crystal  symmetry  case  functional  remark  result
ZnP2O4H4  No. 51  neutral phosphorus self-interstitial (P(i)), 44 atoms per supercell  HSE06+D3(BJ)  -  computed energy of the lowest unoccupied state relative to the highest occupied state 2.582 eV; net spin magnetic moment per cell 1 μ_B; largest local magnetic moment (spin contribution) 0.398 μ_B
Sc3MoO6  No. 148  hafnium replacing scandium (Hf(Sc)), 1 out of 12  DFT-HSE06  doubtful: two programs disagree under PBEsol  computed energy of the lowest unoccupied state relative to the highest occupied state 1.596 eV; net spin magnetic moment per cell 11 μ_B